At the PBEsol level, Rb2CuAuI4Br2 (Fmmm) (remark: doubtful: the cell and its end members may not have kept one structure) shows an excess enthalpy over a mechanical mixture of I4/mmm Rb2CuAuI6 and I4/mmm Rb2CuAuBr6 of 14.15 meV/atom.